Calculated properties

[HSE06] 4H-silicon carbide, interstitial H adjacent to a substitutional vanadium impurity at the Si site, 4H polytype, charge -2, spin 1, on the quasi-cubic site of Si, about Cs symmetry, nucleus: Si with 4 C at 1.83 to 1.90 Å, 3.16 Å from the atom with the most spin, mean of 3 alike (remark: the isotropic part lacks core polarization): ²⁹Si Fermi contact term = -14.5 MHz, silicon-29 dipolar hyperfine coupling constant (A∥ − A_iso)/2 = -0.66 MHz
[PBEsol on HSE06 geometries] silicon (Si), Te at a substitutional site adjacent to C at a substitutional site, charge +1, spin 1/2, about C3v symmetry, nucleus: Si with 4 Si at 2.36 Å, 9.24 Å from the atom with the most spin, mean of 3 alike (remark: sensitive to the k-mesh; the isotropic part lacks core polarization): ²⁹Si Fermi contact term = -4.24 MHz, silicon-29 dipolar hyperfine coupling constant (A∥ − A_iso)/2 = 0.17 MHz